DFT results

monoclinic HfO₂ (space group P2₁/c), complex formed by a hafnium monovacancy and interstitial hydrogen, spin magnetic moments of 1 and 0 μB in charge states -2 and -3, respectively / HISS (remark: one charge is never the lowest (negative U); such values missed their lab check) / FWHM at 0 K of the luminescence from electron capture by a centre of charge -2 0.59 eV